Calculated properties

Q: What does ωB97M-V//r²SCAN+rVV10 give for the reaction H* → H(g) (desorption of a radical) at a surface C atom on 4H-polytype SiC(000-1) covered by H (slab model with a 0.98 nm² lateral cell) (remark: not checked against measurements)?
A: The desorption energy is 4.67 eV.